Calculated properties

Formula	Space group	Functional	Remark	Result
Li₅PS	P4/mmm	HSE06	-	calculated band gap 2.09 eV
MoNbSi₂	Imm2	AM05	-	formation energy -0.32 eV per atom
AgAuSn	F-43m	HSE06	doubtful: it includes the strain energy of another functional's geometry	formation energy -0.05 eV per atom
GeSi₂	C2/m	r2SCAN	-	shear modulus (Hill average) 65.67 GPa; Young's modulus (Hill average) 158.3 GPa; Poisson's ratio (Hill average) 0.205; Vickers hardness (empirical estimate) 9.917 GPa; longitudinal speed of sound in a polycrystal 7.207 km/s